First-principles data

Within LDA, the neutral point defect Y_In in hexagonal Y4InSnC2 (P-6m2) (32-atom simulation cell) is found to have a near-Fermi-level density of states (DOS, window half-width ≈ 0.4 eV) of 0.551 states/eV per atom.
The point defect N_C (site 1 of 3) in orthorhombic CrZrTaC3 (Imm2) (1-in-15 replacement) was studied in r²SCAN, where its near-Fermi-level density of states (DOS, window half-width ≈ 0.4 eV) equals 0.232 states/eV per atom, its spin polarization P close to the Fermi level equals 24.62 %, its total spin magnetic moment of the cell equals 13.15 μB and its maximum site-projected spin moment equals 2.451 μB.
orthorhombic Hf3Se (Cmcm) was studied in TM, where its near-Fermi-level density of states (DOS, window half-width ≈ 0.4 eV) equals 0.656 states/eV per atom.
monoclinic Sc2Ge3Te6 (Cm) was studied in N12, where its near-Fermi-level density of states (DOS, window half-width ≈ 0.4 eV) equals 0.239 states/eV per atom.
LaIrSb (P31m) was studied in optB88-vdW, where its near-Fermi-level density of states (DOS, window half-width ≈ 0.4 eV) equals 0.564 states/eV per atom.
Within SOGGA11, monoclinic MoAl5 (C2/c) is found to have a near-Fermi-level density of states (DOS, window half-width ≈ 0.4 eV) of 0.263 states/eV per atom.
Within r²SCAN, Ti substituting for Ta (site 2 of 2) in HfTa2NbC4 (Pmm2) (1 in 8) is found to have a near-Fermi-level density of states (DOS, window half-width ≈ 0.4 eV) of 0.302 states/eV per atom.
Within HSE, Mg5YAg6 (P2/m) is found to have a near-Fermi-level density of states (DOS, window half-width ≈ 0.4 eV) of 0.292 states/eV per atom.